Task: estimate the r2SCAN+D3(BJ)+SOC result for BaPt2Al2 (I4/mmm, tetragonal) (remark: doubtful: it includes the strain energy of another functional's geometry).
Answer: energy of formation -0.94 eV/atom

Q: What does vdW-DF-cx give for SrCaSe2S2 (Pnc2, orthorhombic)?
A: The energy of formation is -1.59 eV/atom.

Q: What does r2SCAN+rVV10 give for ScFeAl2 (P4/mmm)?
A: The energy of formation is -0.32 eV/atom.

Task: estimate the GGA-PBEsol result for Sc2In3N5 (R3m, rhombohedral).
Answer: energy of formation -0.67 eV/atom